Calculated properties

We ran DFT (LDA) on magnesium-doped ZrO2 in the polar Pca2_1 phase, Mg on 3.12% of cation sites with compensating V_O on 1.56% of O sites (clamped to the polar phase's (001) plane at -3% biaxial strain, in its own lowest orientation, one quasi-random Zr31MgO63 cell) (remark: not checked against measurements) and found that its energy above the polar Pca2_1 film is -61.0 meV per formula unit.
We ran PBEsol ΔSCF on r2SCAN+rVV10 geometries on an S atom (bonded to 2 C, and to Ru of the surface) of intact adsorbed thiophene on Ru(0001)-(2×2) with 0.25 ML of O in hcp sites (coverage 0.99 per nm²) (remark: its lab check passed, but had no case like this; partly dissociated, with a bond stretched by over 18%; a bond of the surface opens) and found that its Fermi-referenced S 2p3/2 XPS binding energy calibrated to a single measured peak is 162.51 eV.
We ran r2SCAN+rVV10 on the band of the bend of GeH bonded to three Si (2 modes per cell) at the reacting site before the step Cl* + H* → HCl(g) (at neighbouring atoms of two dimers in one row (Ge-Cl and Ge-H)) on otherwise clean Si(001)-2×1 (2.4 nm² cell) (remark: not checked against measurements; this method's intensities are noisy on Si and Ge, and weak ones by twofold or more) and found that its IR band intensity per simulation cell (electric field along the surface normal) is 0.0 km/mol.
When the gas-phase dissociative electron attachment e⁻ + TiCpBr2 → TiCpBr + Br⁻ is calculated with r2SCAN-D4//ωB97X-D3(BJ) (remark: not checked against measurements), the thermochemical threshold at 0 K is 0.60 eV.
When the gas-phase reaction CoCl2(PH3) → CoCl2 + PH3 is calculated with a collision-limit estimate on ωB97M-V//PBE0-D3(BJ) (remark: not checked against measurements), the log10 of the upper limit to the high-pressure-limit rate constant (s⁻¹) at 200 °C is 9.4, the log10 of the upper limit to the high-pressure-limit rate constant (s⁻¹) at 300 °C is 10.5 and the log10 of the upper limit to the high-pressure-limit rate constant (s⁻¹) at 400 °C is 11.3.
We ran r2SCAN with HSE06 band edges on a Sb-on-Sc substitution in ScAl7N8 [#8] (an ordered alloy) (remark: a charge may not be stable) and found that its lowest charge state that is stable is -2 e.
When polar orthorhombic (Pca21) ZrO2 with Ti on 6.25% of the cation sites (clamped to the polar phase's (111) plane at -2% biaxial strain, in its own lowest orientation, one quasi-random Zr30Ti2O64 cell) is calculated with DFT-PBEsol (remark: not checked against measurements), the energy above the polar Pca2_1 film is -0.4 meV per formula unit.
When the reaction MoOCl(NH2)(g) + e⁻ → MoO(NH2)⁺(g) + Cl⁻(g) + e⁻ is calculated with ωB97M-V//ωB97X-D3(BJ) (remark: not checked against measurements; a ground state's spin is unsure), the thermochemical threshold at 0 K is 8.41 eV.
We ran r2SCAN-D4/SMD//B3LYP-D4 on the aqueous cleavage of the Ga-O bond of Ga(OH)2(H2O)-OGa(OH)2(H2O) (a cluster model of Ga2O3) by two HF (3 further explicit waters, etchant at 1 mol/L, its parts already together, a path on which the metal first binds the new group) (remark: this method missed its lab check; includes the metal's uptake of water; the metal may hold too few waters; forms with a further bridge, which can be much lower, were left out) and found that its G_rel of the product complex (25 °C, reference: infinitely separated reactants) is -47.9 kJ/mol.
When the Al(C2H5)2(acetylacetonato) adsorbate on Al/Ni-terminated NiAl(110) (acac: acetylacetonate) is calculated with r2SCAN+rVV10//rev-vdW-DF2 (remark: the same calculation in rev-vdW-DF2 missed its lab check on binding energies), the ΔG of adsorption at 200 °C and a pressure of 10 Pa, harmonic adsorbate model is 0.28 eV, the ΔG of adsorption at 300 °C and a pressure of 10 Pa, harmonic adsorbate model is 0.63 eV and the ΔG of adsorption at 400 °C and a pressure of 10 Pa, harmonic adsorbate model is 0.97 eV.
We ran HSE06 on r2SCAN geometries on a Zn atom (bonded to 4 O; 3.44 Å from the defect) at an O vacancy holding one H (charge -1; as H on metal; the missing O was bonded to 4 Zn; nearest metals Zn at 1.9 Å, Zn at 2.1 Å, Zn at 2.1 Å, Zn at 2.8 Å and Zn at 3.0 Å) in a-InGaZnO (In:Ga:Zn = 1:1:4) (remark: such values missed their lab check; a learned potential made the glass; it may ionize in a larger cell; metals trap two of the electrons, and in HSE06 such forms are almost never as stable as charge +1) and found that its ⁶⁷Zn quadrupole coupling constant (C_Q) is 24.5 MHz.
When an As-on-O substitution in wurtzite beryllium monoxide is calculated with r2SCAN with HSE06 band edges (remark: a further charge may be stable; this method missed its lab check), the most positive stable charge is 5 e and the lowest charge state that is stable is -1 e.
We ran HSE06 on r2SCAN geometries on an O atom (bonded to 2 In and 1 Ga; 3.73 Å from the defect) at an O vacancy (charge 0; the missing O was bonded to 2 In and 1 Ga; nearest metals Ga at 1.6 Å, In at 1.9 Å, In at 2.6 Å, Zn at 2.7 Å and Zn at 2.9 Å) in a-InGaZnO (In:Ga:Zn = 2:1:1) (remark: such values missed their lab check; a learned potential made the glass) and found that its ¹⁷O quadrupole coupling C_Q (eQV_zz/h) is 6.27 MHz.
We ran r2SCAN+rVV10 on a free-standing (110) film of 8 cation layers cut from monoclinic (P21/c) HfO2 (with 1 × (O added as a peroxide) on each face per 38 Å² cell) (remark: not checked against measurements) and found that its effective co-ordination number of cation layer 1, counting inwards from each face and averaging the two is 5.7, its effective co-ordination number of cation layer 2, counting inwards from each face and averaging the two is 6.9, its effective co-ordination number of cation layer 3, counting inwards from each face and averaging the two is 6.7 and its effective co-ordination number of cation layer 4, counting inwards from each face and averaging the two is 6.7.
When gaseous WCl(OH) (name: chloro(hydroxo)tungsten) is calculated with ωB97M-V//ωB97X-D3(BJ) (remark: a ground state's spin is unsure), the electronic energy difference E(quintet) − E(triplet) is 0.35 eV.
We ran a collision-limit estimate on CCSD(T)//PBE0-D3(BJ) on the gas-phase reaction MgMe2 → MgMe + Me (remark: not checked against measurements) and found that its log10 of the upper limit to the high-pressure-limit rate constant (s⁻¹) at 200 °C is -12.3, its log10 of the upper limit to the high-pressure-limit rate constant (s⁻¹) at 300 °C is -7.2 and its log10 of the upper limit to the high-pressure-limit rate constant (s⁻¹) at 400 °C is -3.5.